GGA-PBEsol predicts that Ga3Al2AsN2P2 (space group Cm) has an average volume per atom of 16.4 A^3/atom.
r2SCAN+D4 predicts that silver bismuth oxide (AgBiO2) (space group C2/m) has an average volume per atom of 18.1 A^3/atom.
HSE gives InAl3SbAs3 (space group Pm) a computed band-gap energy of 1.37 eV.
GGA-PBEsol predicts that Mn2PtGe (space group P4/mmm) (-2.4% uniaxial strain along [100]) has a magnetization M of 1.23 μB per atom.
r2SCAN+D3(BJ) gives hafnium tantalum platinum sulfide (HfTa2Pt2S10) (space group C2/m) (-0.75% biaxial strain parallel to (100)) (remark: without LO-TO splitting) a highest Γ-point phonon frequency of 379 cm-1.
PET-MAD-S 1.6 (machine-learned potential) gives BaPdAs2 (space group Cmcm) a formation enthalpy of -0.94 eV atom⁻¹.
HSE12 predicts that In2BP3 (space group I-4m2) has a computed minimum direct band gap of 1.334 eV.
vdW-DF3-opt1 predicts that SrMgSi (space group P42/mmc) has an average volume per atom of 29.3 A^3/atom.
GGA-PBEsol predicts that KCdSbCl6 (space group P312) has a C33 of 12.69 GPa, a C44 of 6.09 GPa, a ν (Hill average) of 0.331, a longitudinal acoustic velocity (polycrystalline average) of 2.733 km s⁻¹, a vt (polycrystal) of 1.373 km s⁻¹ and a Debye characteristic temperature from elastic data of 146.7 K.
PET-OMAD-S (machine-learned potential) predicts that hafnium tantalum niobium germanide (Hf2TaNbGe2) (space group Immm) has an average volume per atom of 17.9 A^3/atom.
HISS+SOC gives RbCsAg3AuAs2 (space group Cm) (fixed RbCsAg3AuP2 cell) a computed minimum direct band gap of 1.592 eV.
GGA-PBEsol predicts that scandium indium aluminum nitride (Sc3InAl2N6) (space group P-3m1) has a C13 of 100.8 GPa, a C33 of 449.5 GPa, a C44 of 116.9 GPa, a ν (Hill average) of 0.247, a longitudinal acoustic velocity (polycrystalline average) of 8.791 km s⁻¹ and a vt (polycrystal) of 5.095 km s⁻¹.